First-principles data

1. δ-LiV2O5 (Cmcm): r²SCAN formation energy per atom -2.6 eV atom⁻¹
2. aragonite CaCO3 (Pnma): r²SCAN formation energy per atom -2.4 eV atom⁻¹; vs measured: formation enthalpy -1207.4 kJ/mol (aragonite, 298 K, assessed for consistency with phase equilibria)
3. TaO(AsO$_4$) (No. 9): r²SCAN+D4 formation energy per atom -2.2 eV atom⁻¹
4. PbAu$_8$In$_7$Se$_{16}$ (lead gold indium selenide) (No. 81): r²SCAN formation energy per atom -0.4 eV atom⁻¹
5. Zn$_2$Sb$_3$I (No. 15): r²SCAN+rVV10 formation energy per atom -0.2 eV atom⁻¹
6. tricalcium phosphate (No. 148): r²SCAN formation energy per atom -3.1 eV atom⁻¹; vs measured: Ca3(PO4)2 (phase not stated): formation enthalpy -4125 kJ/mol (298 K)
7. K2Mo6Se3S3 (P-3): r²SCAN+rVV10 formation energy per atom -0.9 eV atom⁻¹
8. AgAlPo$_2$ (No. 122): r²SCAN+rVV10 formation energy per atom -0.1 eV atom⁻¹
9. triclinic TiAlO3 (P-1): r²SCAN+U formation energy per atom -3.2 eV atom⁻¹
10. K2Cd3Te4 (P-3m1): r²SCAN+rVV10 formation energy per atom -0.8 eV atom⁻¹
11. LiTiTa$_2$N$_4$ (lithium titanium tantalum nitride) (No. 164): r²SCAN formation energy per atom -1.3 eV atom⁻¹
12. BiRuS (bismuth ruthenium sulfide) (No. 14): r²SCAN+rVV10 formation energy per atom -0.4 eV atom⁻¹